Simulation summary

Crystal, Symmetry, Theory, r2SCAN-calculated gap in the absence of spin-orbit effects [eV]
Ba2PaN3, C2/m, r²SCAN, 0.70
K4NaI5, R-3m, r²SCAN, 4.58